First-principles data

[r2SCAN+rVV10] (2,4-dimethylpentadienyl)(ethylcyclopentadienyl)ruthenium adsorbed on bare W(110), molecularly adsorbed at 0.88 per nm² (remark: partly dissociated, with a bond stretched by over 18%): shortest bond length between an Ru atom of the adsorbate and an W atom of the surface = 2.70 Å, shortest bond length between an C atom of the adsorbate and an W atom of the surface = 2.23 Å, shortest bond length between an H atom of the adsorbate and an W atom of the surface = 2.02 Å, largest-magnitude change in Ru-C bond length on adsorption (signed) = 0.881 Å, largest-magnitude change in C-H bond length on adsorption (signed) = 0.081 Å, largest C-C bond length change upon adsorption = 0.063 Å